GeSe (amorphous), one H2 molecule, lowest-energy site in one cell, centered 3.35 Å from the nearest atom of the pristine glass, shortest contact H–Se 3.09 Å by r²SCAN+rVV10 (remark: not checked against measurements; a learned potential made the glass) -> solution energy (from the free gas, negative if bound) -0.10 eV, zero-point correction to the solution energy 0.05 eV
an extra Zn atom in amorphous La2O3, charge 0, mean over cells' lowest sites by HSE06 on r²SCAN geometries (remark: not checked against measurements; a learned potential made the glass; charge or spin leaves the guest in some cells; the glass settled further in some cells) -> solution energy (against a free Zn atom) 0.17 eV
AlSc (Pm$\bar{3}$m, No. 221), Ni$_\text{Sc}$ by PBEsol on r²SCAN geometries (remark: not checked against measurements; may not be converged with the cell's size) -> solution energy (against bulk Ni and bulk Sc) 0.36 eV
IrSi (Pnma, No. 62), Re$_\text{i}$ by RPBE on r²SCAN geometries (remark: not checked against measurements) -> solution energy (against bulk Re) 2.71 eV